Simulation summary

MgNiZrO4 (space group P2/c)
functional: r2SCAN+U
net magnetization: 0.00 μB per atom

SrWBS$_5$ (space group P-1)
functional: r2SCAN
net magnetization: 0.00 μB per atom

AuSbF$_2$ (space group C2/m)
functional: r2SCAN+rVV10
net magnetization: 0.00 μB per atom

SnIr$_2$O$_6$ (space group Pmma)
functional: r2SCAN+rVV10
remark: the magnetic order is undecided
net magnetization: 0.00 μB per atom

Pd2O(SO4) (space group I41/a)
functional: r2SCAN
net magnetization: 0.00 μB per atom

Zn3InN3 (space group P42/nmc)
functional: r2SCAN
net magnetization: 0.00 μB per atom

Ni$_2$Sb$_2$Se$_5$ (space group Cmc2$_1$)
functional: r2SCAN+rVV10
net magnetization: 0.00 μB per atom

Mn$_2$IrO$_6$ (space group P321)
functional: r2SCAN+U
net magnetization: 0.56 μB per atom

Y2ZnGeO6 (space group I-42m)
functional: r2SCAN
net magnetization: 0.00 μB per atom

Pd$_6$Se (space group Pnma)
functional: r2SCAN
net magnetization: 0.00 μB per atom

Sn2SiO4 (space group C2)
functional: r2SCAN+rVV10
net magnetization: 0.00 μB per atom

Ti$_7$V$_{17}$O$_{56}$ (space group P-1)
functional: r2SCAN+U
remark: the magnetic order is undecided
net magnetization: 0.01 μB per atom

Sr$_6$(O$_2$)$_7$ (space group C2/m)
functional: r2SCAN+rVV10
net magnetization: 0.00 μB per atom

Ru$_2$WO$_6$ (space group Pbcn)
functional: r2SCAN
remark: the magnetic order is undecided
net magnetization: 0.22 μB per atom

CrNi2Ga2 (space group P2/m)
functional: r2SCAN
remark: the magnetic order is undecided
net magnetization: 0.07 μB per atom

MgCo$_2$O$_3$ (space group C2/m)
functional: r2SCAN+U
net magnetization: 0.00 μB per atom

LaMn$_2$Ni$_3$ (space group Cmmm)
functional: r2SCAN
net magnetization: 0.00 μB per atom

ZnO (space group P6222)
functional: r2SCAN
net magnetization: 0.00 μB per atom
experiment: ZnO (P63mc): saturation moment per atom 0.0045 μB (298 K, defect-induced, 480 nm sputtered oxygen-tuned film; thicker films diamagnetic, SQUID magnetometry)

Hf$_3$Si (space group I-4)
functional: r2SCAN
net magnetization: 0.00 μB per atom

MgAu$_3$Al$_5$ (space group C2/c)
functional: r2SCAN
net magnetization: 0.00 μB per atom

SrGe$_2$VO$_6$ (space group C2/c)
functional: HSEsol
net magnetization: 0.00 μB per atom

SrAu5Al2As (space group Pmm2)
functional: r2SCAN
net magnetization: 0.00 μB per atom

YBO3 (space group R-3c)
functional: r2SCAN+rVV10
net magnetization: 0.00 μB per atom

CaSn$_2$ (space group Cmcm)
functional: r2SCAN+rVV10
net magnetization: 0.00 μB per atom